[LAK on r2SCAN geometries] amorphous InGaZnO4, hydroxyl's O at interstitial H (charge -1; with two electrons trapped on metals) (remark: such values missed their lab check; a learned potential made the glass; some sites may ionize in a larger cell; some sites aren't minima in HSE06; most sites include a lasting rearrangement of the glass; most sites are probably less stable than at charge +1): mean absolute ¹⁷O NQCC (C_Q) for the 7 sites with a first coordination shell of 1 Ga and 1 Zn = 5.47 MHz, mean absolute ¹⁷O NQCC (C_Q) for the 3 sites with a first coordination shell of 1 Ga and 2 Zn = 5.93 MHz, mean absolute ¹⁷O NQCC (C_Q) for the 5 sites with a first coordination shell of 2 In and 1 Zn = 5.51 MHz, mean absolute ¹⁷O NQCC (C_Q) for the 11 sites with a first coordination shell of 1 In and 1 Ga = 6.09 MHz, size of the quadrupole coupling C_Q of ¹⁷O (mean over the 5 sites where it's bonded to 1 In, 1 Ga and 1 Zn) = 5.73 MHz, mean absolute ¹⁷O NQCC (C_Q) for the 3 sites with a first coordination shell of 1 In and 1 Zn = 6.46 MHz